With r²SCAN+U, we obtain for the (11-20) surface of GaCr(BO3)2 (R-3) (ending in O over 2 O) an outward displacement of the outermost O atoms relative to the slab centre of -0.30 Å.